Calculations on an In atom (neighbours O at 2.03, 2.08, 2.10 and 2.44 Å; H at 1.78 Å; nearest metal Zn at 2.90 Å; 1.78 Å from the defect) at an O vacancy holding one H (charge +1; as H on metal; the missing O was bonded to 1 In, 1 Ga and 1 Zn; nearest metals Zn at 1.8 Å, Ga at 2.2 Å, In at 2.2 Å, Ga at 3.2 Å and Zn at 3.7 Å) in amorphous InGaZnO4 of low density (4.75 g/cm³) with r²SCAN ΔSCF (remark: not checked against measurements; a learned potential made the glass; without the cell's charged background, about 0.2 eV higher per unit of positive charge) yield a core-level In 3d binding-energy shift (relative to its element's mean in the defect-free film) of 0.23 eV.